{"formula": "bare (110)-oriented tungsten surface", "case": "surface W atom (bonded to 10 W, and to Si of the adsorbate; level with the adsorbate-free surface's top heavy atom) beside reacted SiMe2(NMe2)2 (split into C5H15N2Si (on W) and CH3 (on W)), coverage 0.88 per nm²", "xc": "r2SCAN+rVV10", "remark": "other products may be lower", "smallest bond length d(W–W) [angstrom]": 2.70, "d_max(W–W) [angstrom]": 3.17, "W–Si(ads) bond length [angstrom]": 2.55}
{"formula": "(110) surface of molybdenum with a 2×1 superstructure of oxygen in threefold hollows at half-monolayer coverage", "case": "C atom (bonded to 2 O, and to 2 Mo of the surface) of intact adsorbed CO2, coverage 0.89 per nm²", "xc": "r2SCAN ΔSCF on r2SCAN+rVV10 geometries", "carbon 1s electron binding energy below the Fermi level after calibration against a single experimental peak [eV]": 286.06}
{"formula": "In-Ga-O in the amorphous phase (In:Ga at. ratio 2:1)", "case": "In atom (bonded to 6 O; 3.64 Å from the defect) at an O vacancy holding one H (charge -1; as H on metal; the missing O was bonded to 3 In and 1 Ga; nearest metals In at 1.7 Å, Ga at 2.2 Å, In at 2.2 Å, Ga at 2.5 Å and Ga at 3.5 Å)", "xc": "r2SCAN meta-GGA", "remark": "such values missed their lab check, which had only other elements; a learned potential made the glass; metals trap two of the electrons, and in HSE06 such forms are almost never as stable as charge +1", "QCC C_Q for In-115 [MHz]": -79, "asymmetry parameter η of the electric field gradient tensor": 0.73}
{"formula": "2-atom iridium cluster on the bare (110) surface of rutile TiO2", "case": "lowest form found, unreacted with the surface", "xc": "GGA-PBEsol", "remark": "the same calculation in r2SCAN+rVV10 missed its lab check; depends on the slab's thickness", "Eb/n relative to isolated adatoms (positive = attractive) [eV]": 1.46, "adatom detachment energy (one atom, final state an isolated adatom) [eV]": 2.93, "energy per atom relative to the bulk metal [eV]": 3.66, "cluster binding energy per atom with respect to atoms in vacuum (> 0 if bound) [eV]": 4.72}
{"formula": "a-HfO2 with a surface OH coverage of 6.7 per nm²", "case": "reaction O-H* + HfCp(NMe2)3 → O-Hf(C5H5)(NMe2)2* + HNMe2 (HfCp(NMe2)3 = (cyclopentadienyl)tris(dimethylamido)hafnium), 1.19 nm² cell, gas at 10 Pa", "xc": "transition-state theory on r2SCAN+rVV10", "remark": "this method missed its lab check on sticking probabilities; a lower path may exist; includes a rearrangement of the surface; one patch of a glass that a learned potential made", "log10 of the net turnover frequency in s⁻¹ at 150 °C, neglecting competing reactions": 4.1, "log10 of the net turnover frequency in s⁻¹ at 250 °C, neglecting competing reactions": 4.1, "log10 of the net turnover frequency in s⁻¹ at 350 °C, neglecting competing reactions": 4.0, "log10 of the net turnover frequency in s⁻¹ at 450 °C, neglecting competing reactions": 3.9}
{"formula": "interstitial H in amorphous In-Ga oxide (In:Ga = 3:1)", "case": "charge -1, with H bonded to In at 1.77 Å, In at 2.05 Å, and 2.62 Å from the nearest O", "xc": "r2SCAN meta-GGA", "remark": "a learned potential made the glass; this method's wavenumbers just missed their lab check", "highest H vibrational frequency in the harmonic approximation [1/cm]": 1634, "net Bader charge of H [e]": -0.40}
{"formula": "ferroelectric lithium tantalate", "case": "S-on-O substitution (SO)", "xc": "r2SCAN meta-GGA", "nearest-neighbour S–O distance, charge state +4 [angstrom]": 1.61, "displacement of S from the lattice site in charge state +4 [angstrom]": 1.45, "nearest-neighbour S–O distance, charge state +2 [angstrom]": 1.69, "displacement of S from the lattice site in charge state +2 [angstrom]": 0.73, "nearest-neighbour S–Li distance, charge state 0 [angstrom]": 2.20, "displacement of S from the lattice site in charge state 0 [angstrom]": 0.36}
{"formula": "cubic indium(III) oxide", "case": "interstitial Li (Li_i), charge +1, no free-carrier scattering, 1e20 defects/cm³", "xc": "HSE06 (partly with r2SCAN force constants) + T-matrix and Boltzmann transport", "remark": "the same calculation in r2SCAN missed its lab check on dopants that give free carriers; the defect's scattering is probably a little low", "300 K lattice thermal conductivity with phonon MFPs boundary-limited to 20 nm [W/(m·K)]": 3.56, "300 K lattice thermal conductivity with phonon MFPs boundary-limited to 100 nm [W/(m·K)]": 5.81, "300 K lattice thermal conductivity with phonon MFPs boundary-limited to 1000 nm [W/(m·K)]": 9.66}
{"formula": "h-boron nitride", "sg": "P6_3/mmc", "case": "vacancy–H defect pair (V_B–H_i), at the measured lattice, charge -2, C1 symmetry, local vibrational mode: the only one, mainly a stretch of N-H", "xc": "GGA-PBEsol", "remark": "the structure may be metastable in r2SCAN; rough, as the stretch pulls hard on its neighbours", "harmonic wavenumber [1/cm]": 2382}
{"formula": "2H-molybdenum diselenide", "case": "H-on-Se substitution (HSe)", "xc": "r2SCAN+rVV10 with HSE06 band edges", "remark": "this method missed its lab check on levels", "0–0 transition energy for hole capture starting from charge state -1 [eV]": 0.85, "lattice relaxation energy for hole capture by the -1 charge state [eV]": 0.06, "PL FWHM (300 K, hole capture, initial charge -1) [eV]": 0.14}
{"formula": "otherwise H-covered Si(111)", "case": "reaction I* + H* → HI(g) (recombinative desorption) at two neighbouring top atoms (Si-I and Si-H), 1.15 nm² cell", "xc": "rev-vdW-DF2//r2SCAN+rVV10", "remark": "r2SCAN+rVV10 missed its lab check on barriers; no saddle was found", "barrier height [eV]": 3.29}
{"formula": "SiHMe3 adsorbed on bare MgO(100)", "case": "coverage 0.71 per nm², intact", "xc": "HSE06-D3//r2SCAN+rVV10", "remark": "not checked against measurements", "adsorption energy (negative if bound) [eV]": -0.70}